Simulation summary

Task: estimate the GGA-PBEsol result for the (110) surface of Co4Ga3Ge (space group P4/mmm) (10.0 Å film).
Answer: specific surface energy 1.40 J/m2

Task: estimate the GGA-PBEsol result for the point defect Scᵢ⁰ in Sc₅GeSe₅ (space group No. 2) (33-atom cell) (remark: doubtful: it relaxed to a cell whose proportions differ from the given one's by over 8%).
Answer: near-Fermi-level density of states (DOS, window half-width ≈ 0.4 eV) 0.339 states/eV per atom